[DD-PBE0] β-ethanedioic acid, under 2 GPa pressure: calculated lowest direct bandgap = 7.295 eV